Computed values

Crystal & Symmetry & Case & expt. & Method & Remark & Result \\
\hline
beta-Si3N4 & - & (0001) slab, slab thickness = 7.3 Å & bulk Si3N4 (amorphous): band gap = 5.0 eV (298 K) & HSE06@PBE & - & theoretical band gap Eg 3.27 eV \\
Cs2PdHgICl5 & I4mm & - & - & PBE & - & average volume per atom 34.6 Å³ per atom \\
orthorhombic InB2N3 & Cmc2_1, no. 36 & - & - & PBE & doubtful: it includes the strain energy of another functional's geometry & alloy formation enthalpy from the P63mc parent compounds InN and BN 282.1 meV atom⁻¹ \\
rhombohedral VF3 & R-3c, no. 167 & - & a = 5.17, c = 13.4 Å (VF3 type) & PBE & - & cell parameter a 5.264 Å; cell length c 13.56 Å \\